With DFT-PBEsol, we obtain for NiIn2O4 (I4/mmm) (on the lattice of NiY2O4) a density of states N(E) averaged over approximately EF ± 0.2 eV of 0.277 states/eV per atom, a spin polarization near EF of -53.35 % and a maximum local spin moment of 0.430 μ_B.